Computed values

r²SCAN+rVV10 shifted to the HSE06 gap predicts that Ga4SiSe7 [Pc] has a real part of the refractive index at 589 nm with the electric field 6° off the a axis of 2.81, a n (E ∥ b, λ = 589 nm) of 2.82 and a principal refractive index at 589 nm (axis nearly normal to the ab plane) of 2.96.